HSE06 gives tetragonal InLa$_{2}$Te [No. 123] a N(E) within ~0.2 eV of E$_{F}$ of 0.720 states/eV per atom, an avg. Fermi velocity v$_{F}$ of 3.697 10⁵ m/s, an elastic stiffness constant C$_{11}$ of 63.28 GPa, an elastic stiffness constant C$_{12}$ of 72.49 GPa, an elastic stiffness constant C$_{13}$ of 12.34 GPa and an elastic stiffness constant C$_{33}$ of 123.3 GPa.

OFR2 predicts that orthorhombic ZnNiLa$_{2}$Si$_{2}$ [No. 25] has a N(E) within ~0.2 eV of E$_{F}$ of 0.730 states/eV per atom.

PBEsol predicts that orthorhombic Pd$_{3}$Ru$_{3}$Ge$_{2}$Si [No. 38] has a N(E) within ~0.2 eV of E$_{F}$ of 0.681 states/eV per atom, a Voigt–Reuss–Hill shear modulus of 55.89 GPa, a Young's modulus E in the Hill approximation of 154.0 GPa, a Poisson's ratio (Voigt–Reuss–Hill average) of 0.378, a polycrystalline longitudinal elastic wave velocity v$_{l}$ of 5.242 km s⁻¹ and a polycrystalline transverse sound velocity of 2.324 km s⁻¹.

LDA predicts that trigonal Sn$_{2}$CuNiCo [No. 156] has a N(E) within ~0.2 eV of E$_{F}$ of 0.566 states/eV per atom.

r2SCAN gives cubic Zn$_{3}$Au [No. 221] a N(E) within ~0.2 eV of E$_{F}$ of 0.231 states/eV per atom and an avg. Fermi velocity v$_{F}$ of 13.95 10⁵ m/s.

HSE06 predicts that tetragonal In$_{2}$AuSrGe [No. 107] (uniaxial strain ε = -0.5% along [110]) has a N(E) within ~0.2 eV of E$_{F}$ of 0.215 states/eV per atom, an E$_{strained}$ − E$_{unstrained}$ of 0.157 meV atom⁻¹ and a uniaxial stress (tension positive) of -0.396 GPa.

LDA gives EuFeCoP2 [I-4m2] a N(E) within ~0.2 eV of E$_{F}$ of 0.767 states/eV per atom, an electron spin polarization in an energy window around E$_{F}$ of 31.50 % and a maximum local spin moment of 6.553 μB.

TASK predicts that NbS2 [R-3m] (-0.5% biaxial strain in the (0001) plane) has a N(E) within ~0.2 eV of E$_{F}$ of 0.569 states/eV per atom and an avg. Fermi velocity v$_{F}$ of 4.712 10⁵ m/s.